CaYS2 (P4/mmm)
functional: r2SCAN
first-neighbor distance r(Ca–S): 2.79 Å
first-neighbor distance r(Y–S): 2.79 Å

TiNbZnSn (Pmmm)
functional: r2SCAN
first-neighbor distance r(Ti–Nb): 2.84 Å
first-neighbor distance r(Zn–Sn): 2.84 Å

Cs3Sm2AcTe6 (C2/m)
functional: r2SCAN+rVV10
first-neighbor distance r(Sm–Te): 3.17 Å
first-neighbor distance r(Ac–Te): 3.31 Å
first-neighbor distance r(Cs–Te): 3.73 Å

AuIrBr4 (C2/c)
functional: r2SCAN+rVV10
first-neighbor distance r(Au–Br): 2.40 Å
first-neighbor distance r(Ir–Br): 2.49 Å

Hf6Sn2C (Fm-3m)
functional: r2SCAN
first-neighbor distance r(Hf–C): 2.28 Å
first-neighbor distance r(Hf–Sn): 3.15 Å

CsGaSnS4 (P21/m)
functional: r2SCAN+rVV10
first-neighbor distance r(Ga–S): 2.29 Å
first-neighbor distance r(Sn–S): 2.39 Å
first-neighbor distance r(Cs–S): 3.49 Å

YScRh4 (F-43m)
functional: r2SCAN
first-neighbor distance r(Rh–Rh): 2.61 Å
first-neighbor distance r(Sc–Rh): 3.07 Å
first-neighbor distance r(Y–Rh): 3.07 Å

V3ZnC2 (P6_3/mmc)
functional: r2SCAN
first-neighbor distance r(V–C): 1.97 Å
first-neighbor distance r(V–Zn): 2.73 Å